Simulation summary

We ran r²SCAN on NiAu2In in P4/mmm, no. 123 and found that its energy of formation is -0.07 eV per atom.

We ran LDA on NaLuBi2O6 in R3, no. 146 (remark: doubtful: it includes the strain energy of another functional's geometry) and found that its energy of formation is -2.07 eV per atom.

When Ta2BP in P6_3/mmc, no. 194 is calculated with OFR2, the energy of formation is -0.87 eV per atom.

When V4AlSnC2 in P-6m2, no. 187 is calculated with RPA@r2SCAN, the energy of formation is -0.45 eV per atom.

We ran PET-OMat-S (machine-learned potential) on Mg2Zr2Al in I4/mmm, no. 139 and found that its energy of formation is -0.20 eV per atom.

We ran GGA-PBEsol on GaAlBiSb in Cc and found that its energy of formation is -0.01 eV per atom.

We ran HSE06 on Mg2AuZn3 in R-3m, no. 166 (remark: doubtful: it includes the strain energy of another functional's geometry) and found that its energy of formation is -0.29 eV per atom.

When NaLiZrSe3 in C2/m, no. 12 is calculated with LAK (remark: doubtful: it includes the strain energy of another functional's geometry), the energy of formation is -1.48 eV per atom.

When Hf3NbC2N2 in P-6m2, no. 187 is calculated with GGA-PBEsol, the energy of formation is -1.18 eV per atom.

When Ru2RhAg in Pmmm, no. 47 is calculated with LDA, the energy of formation is 0.40 eV per atom.

When Ti2Hf2CN3 in Imm2 is calculated with GGA-PBEsol, the energy of formation is -1.67 eV per atom.

We ran r2SCAN+D3(BJ) on Ca2AuO2Br in R-3m, no. 166 (remark: doubtful: it includes the strain energy of another functional's geometry) and found that its energy of formation is -2.32 eV per atom.

When Ca2Al2Se5 in Ima2, no. 46 is calculated with GGA-PBEsol, the energy of formation is -1.29 eV per atom.

We ran GGA-PBEsol on CuZn2AlTe4 in I-42m, no. 121 and found that its energy of formation is -0.35 eV per atom.

We ran r²SCAN on InAl4P4N in R3m, no. 160 and found that its energy of formation is -0.58 eV per atom.

We ran WC on ScRhAg2 in I4/mmm, no. 139 (remark: doubtful: it includes the strain energy of another functional's geometry) and found that its energy of formation is -0.42 eV per atom.